Calculated properties

cubic Cu1 Fe1 Hf2 (Fm3̄m), neutral V_{Cu} defect, periodic cell with 32 atoms
functional: r2SCAN
mean outward shift of the defect site's first shell of neighbours: -0.066 Å
largest shift of a host atom: 0.066 Å

tetragonal La3 Pd12 Ti1 (P4/mmm), neutral V_{Pd} defect (site 1 of 5), periodic cell with 32 atoms
functional: r2SCAN
mean outward shift of the defect site's first shell of neighbours: -0.001 Å
largest shift of a host atom: 0.038 Å

Zr4MoIr3 (I4/mmm), neutral Zr vacancy, 32-atom cell
functional: r2SCAN
mean outward shift of the defect site's first shell of neighbours: 0.026 Å
largest shift of a host atom: 0.185 Å

hexagonal Co3 Zn1 (P6̄m2), neutral V_{Zn} defect, periodic cell with 36 atoms
functional: r2SCAN
mean outward shift of the defect site's first shell of neighbours: -0.043 Å
largest shift of a host atom: 0.064 Å

cubic Al4 Hf1 Zr1 (F4̄3m), neutral V_{Zr} defect, periodic cell with 24 atoms
functional: r2SCAN
mean outward shift of the defect site's first shell of neighbours: 0.011 Å
largest shift of a host atom: 0.043 Å

monoclinic Ge3 Sn2 (Cm), neutral V_{Ge} defect (next to 3 Ge and 1 Sn), periodic cell with 30 atoms
functional: PBEsol
remark: doubtful: a label or description may not fit the structure that was computed
mean outward shift of the defect site's first shell of neighbours: -0.514 Å
largest shift of a host atom: 2.305 Å

trigonal As1 In2 P1 (P3m1), neutral V_{P} defect (site 3 of 4), periodic cell with 48 atoms
functional: r2SCAN
mean outward shift of the defect site's first shell of neighbours: -0.282 Å
largest shift of a host atom: 0.637 Å

Al6N4PSb (Cm), neutral Al vacancy (site 1 of 6), 24-atom cell
functional: r2SCAN
mean outward shift of the defect site's first shell of neighbours: 0.271 Å
largest shift of a host atom: 1.718 Å